pristine Cu(111), surface Cu atom (bonded to 9 Cu, and to Zn of the adsorbate; level with the adsorbate-free surface's top heavy atom; one of 3 alike) beside reacted ZnEt2 (split into C2H5Zn (on Cu) and C2H5 (on Cu)), coverage 0.67 per nm²
functional: RPBE ΔSCF on r²SCAN+rVV10 geometries
remark: its lab check passed, but had no case like this; other products may be lower
Cu 2p3/2 binding energy (referenced to the Fermi level, calibrated to one measured line): 932.76 eV
Cu 2p3/2 BE shift from the substrate signal: -0.06 eV